Computed values

Compound	Space group	System	Method	Remark	Result
In segregant at the N-terminated Cu(111)/TiN(111) coincidence interface	-	substituting for Cu 0.8 Å from the interface plane, one solute atom per 0.66 nm², matched at 4:3 surface cells, rotated by 30°, TiN strained by -2.4% and -2.4%	r2SCAN meta-GGA	not checked against measurements; an idealized interface, with no sites tried inside the TiN	segregation energy ΔE$_{seg}$ from a bulk Cu substitutional site (negative if bound) 0.29 eV
the first intermediate in the aqueous cleavage of the Zn-O bond of Zn(OH)(H2O)2-OIn(OH)2(H2O) (a cluster model of an oxide of In, Ga, Zn or Sn, such as IGZO or ITO) by oxalic acid	-	3 further explicit waters, etchant at 1 mol/L, a path on which the metal first binds the new group; at this point: with the bond whole and a new group other than water on the metal	B3LYP-D4/C-PCM	-	distance between the central Zn and the leaving O 1.995 Å
dissociation of adsorbed SiH$_3$F into adsorbed SiH$_2$F and H on Mo(111)	-	-	optB88-vdW//rev-vdW-DF2	the same calculation in rev-vdW-DF2 missed its lab check; it probably has a faster way to split	intrinsic activation energy of the surface step, from the adsorbed reactant 0.03 eV; transition-state energy relative to the gas-phase reactant -1.36 eV
gaseous In(OiPr)2⁻	-	singlet, anion of: diisopropoxoindium	ωB97X-D3(BJ)	-	Hirshfeld charge of the indium atom 0.07 e; least positive Hirshfeld charge on one isopropoxo ligand -0.56 e; most positive Hirshfeld charge on one isopropoxo ligand -0.51 e
NiSi$_2$/Al$_{0.67}$Sc$_{0.33}$N/NiSi$_2$ stack in short circuit ((0001)-oriented wurtzite film, Si-terminated (111) electrodes)	-	8 cation planes thick, ordered alloy with zigzag chains of the rarer cation, fluorite-type NiSi2 strained to fit the film, abrupt single-domain model	PBEsol on r2SCAN+rVV10 geometries	not checked against measurements	out-of-plane E-field in the film (negative if depolarizing) 0.5 MV/cm
reaction Ni(tmeda)Cl2* → Ni(CH3N(CH2)CH2CH2N(CH3)CH3)Cl2* + H* on Al/Ni-terminated NiAl(110) precovered with 6.1 Cl per nm²	-	1.64 nm² cell, tmeda: tetramethylethylenediamine	harmonic transition-state theory on rev-vdW-DF2	this method missed its lab check on clean surfaces' barriers; the search may have missed a lower arrangement of the layer; the barrier may be too low, as DFT didn't follow the whole path; any barrier to entering the layer is left out; may be too fast, as any rise to the separated fragments isn't counted	log10 of the probability of reaction per impinging gas molecule at 300 °C, provided the layer does not block it 0.0
H/Si(100)-(2×1) at one H per dimer atom	-	reaction PCl3 → PCl2* + Cl*, A = 1.18 nm², P = 10 Pa	transition-state theory on ωB97M-V//r2SCAN+rVV10	r2SCAN+rVV10 missed its lab check on sticking probabilities; with estimated vibrations	log10 of the forward rate constant from the adsorbed state (s⁻¹) at 250 °C -5.2
the reaction CH3C(C)OH* → CH2C(C)OH* + H* on Cu(111)	-	-	rev-vdW-DF2	not checked against measurements	reaction energy at infinite separation of the adsorbed species 1.07 eV
wurtzite ZnO containing 8.33 at.% strontium relative to total cations	-	zero external stress, single Zn$_{44}$Sr$_4$O$_{48}$ SQS cell, lowest-lying free (unconstrained) switching path found, 48-f.u. cell	r2SCAN+rVV10	-	volume per cation site (TS) 24.94 Å^3; c/a ratio at the transition state 1.587; calculated energy band gap (at the transition state) 1.40 eV
wurtzite GaN doped with O (6.25% of anion sites), charge-compensated by cation vacancies (2.08% of cation sites)	-	stress-free conditions, Ga$_{47}$N$_{45}$O$_3$ computational cell, concerted polarization reversal of the whole cell via the layered hexagonal geometry	HSE06 on r2SCAN+rVV10 geometries	-	calculated energy band gap (at the transition state) 2.82 eV
interstitial N inside the layer in free-standing monolayer 2H-MoS2	-	-	r2SCAN+rVV10	the same atoms are lower as another defect; not checked against measurements	binding energy of the free neutral atom to the sheet (positive if bound) 0.96 eV
amorphous In-Ga-Zn oxide (In:Ga:Zn = 4:1:1)	-	O atom (neighbours In at 2.12 Å (which has 5 O), In at 2.13 Å (5 O), In at 2.23 Å (6 O), In at 2.62 Å (6 O); 3.22 Å from the defect) at an O vacancy (charge +1; the missing O was bonded to 4 In; nearest metals In at 2.2 Å, In at 2.2 Å, In at 2.3 Å, In at 2.7 Å and In at 3.8 Å)	LAK on r2SCAN geometries	a learned potential made the glass; it may ionize in a larger cell; this form is never the stable one in HSE06	local s spin magnetization inside the PAW sphere 0.006 electrons; p-electron spin moment of the atom within its PAW sphere 0.041 electrons
SiH$_2$OCH$_3$(ads) → CH$_3$O(ads) + SiH$_2$(ads) on NbSi$_2$(10$\bar{1}$2) with Si termination	-	-	harmonic transition-state theory on optB88-vdW//rev-vdW-DF2	the same calculation in rev-vdW-DF2 missed its lab check on barriers	log10 of the reverse rate constant in s⁻¹ at 300 °C, per site at unit coverages 9.0
rock-salt SnP	Fm-3m	-	PBEsol + Boltzmann transport	the same calculation in r2SCAN missed its lab check	electron mean free path at 295 K, ρλ/ρ$_{ph}$ 12.9 nm; current-weighted electron mean free path at 295 K 13.3 nm
the gas-phase dissociation TiOF → TiF + O	-	-	ωB97M-V//ωB97X-D3(BJ)	not checked against measurements	bond dissociation energy D_0 6.70 eV
rearranged form of amorphous SiO2 with F	-	one impact of a neutral 15 eV Ar atom, incident along the normal, aimed at a point 0.1 Å from the middle of the widest gap between the top atoms, on a line that passes 1.84 Å from F 0.5 Å below the top and 1.56 Å from O 1.2 Å below the top, slab at 0 K, depths below the host's highest atom, negative above it	r2SCAN molecular dynamics	the total energy wasn't well conserved; one trajectory, not a mean; a learned potential made the glass	potential energy change ΔV at 1.3 fs along the trajectory -0.02 eV; potential energy change ΔV at 8.9 fs along the trajectory 0.07 eV; potential energy change ΔV at 16.6 fs along the trajectory 0.75 eV; potential energy change ΔV at 24.7 fs along the trajectory 2.72 eV; potential energy change ΔV at 33.7 fs along the trajectory 3.30 eV; potential energy change ΔV at 43.4 fs along the trajectory 2.61 eV